Simulation summary

The (11-20) surface of rhombohedral TlAsTe₂ [R3m] (t_film = 6.2 Å) was studied in DFT-r2SCAN, where its specific surface energy equals 0.2 J/m^2. Within DFT-r2SCAN, the (110) surface of HfNbIn [I4mm] (7.5 Å film) is found to have a specific surface energy of 1.8 J/m^2. Within vdW-DF2, the (110) surface of orthorhombic W₂Pt₃Pd [Pmm2] (t_film = 4.5 Å) (remark: doubtful: it includes the strain energy of another functional's geometry) is found to have a specific surface energy of 1.3 J/m^2. Within DFT-r2SCAN, the (101) surface of tetragonal ZrTiPd [P4/mmm] (t_film = 12.2 Å) is found to have a specific surface energy of 2.0 J/m^2.